First-principles data

We ran r2SCAN meta-GGA on the (110) surface plane of SrCa₃Zn₂ (space group P4mm) (10.5 Å thin film) and found that its mean distance to the closest neighbouring atom is 3.075 angstrom, its film thickness (nucleus to nucleus) is 8.585 angstrom and its minimum nearest-neighbour distance is 3.003 angstrom. We ran DFT (PBEsol) on the (010) surface plane of Sr₂Pb (space group Pnma) (10.9 Å thin film) and found that its mean distance to the closest neighbouring atom is 3.326 angstrom, its film thickness (nucleus to nucleus) is 8.973 angstrom and its minimum nearest-neighbour distance is 3.268 angstrom. When the (100) surface of Zr2PdSe6 (space group C2/m) (9.9 Å film) is calculated with r2SCAN meta-GGA, the mean distance to the closest neighbouring atom is 2.516 angstrom, the film thickness (nucleus to nucleus) is 10.27 angstrom and the minimum nearest-neighbour distance is 2.353 angstrom. When the (100) surface plane of KLiCrO₄ (space group I-4) (5.5 Å thin film) is calculated with HSE06 hybrid DFT, the mean distance to the closest neighbouring atom is 1.807 angstrom, the film thickness (nucleus to nucleus) is 3.762 angstrom and the minimum nearest-neighbour distance is 1.617 angstrom. When the (110) surface plane of TaAuAg (space group P4/nmm) (8.1 Å thin film) is calculated with r2SCAN meta-GGA, the mean distance to the closest neighbouring atom is 2.834 angstrom, the film thickness (nucleus to nucleus) is 6.205 angstrom and the minimum nearest-neighbour distance is 2.785 angstrom. We ran r2SCAN meta-GGA on the (10-10) surface plane of Cu₄Zn₃Al₂ (space group P-3m1) (14.3 Å thin film) (remark: doubtful: the cells may differ in a second way, such as a distortion that only some of them made, so their differences needn't come from the stated change) and found that its mean distance to the closest neighbouring atom is 2.510 angstrom, its film thickness (nucleus to nucleus) is 12.51 angstrom and its minimum nearest-neighbour distance is 2.457 angstrom. When the (100) surface plane of InGa₃N₄ (space group I-42m) (4.6 Å thin film) is calculated with HSE06 hybrid DFT, the mean distance to the closest neighbouring atom is 1.843 angstrom, the film thickness (nucleus to nucleus) is 3.902 angstrom and the minimum nearest-neighbour distance is 1.475 angstrom. When the (110) surface plane of Sn₃Se₄ (space group C2/m) (11.5 Å thin film) is calculated with r2SCAN meta-GGA, the mean distance to the closest neighbouring atom is 2.651 angstrom, the film thickness (nucleus to nucleus) is 10.15 angstrom and the minimum nearest-neighbour distance is 2.550 angstrom.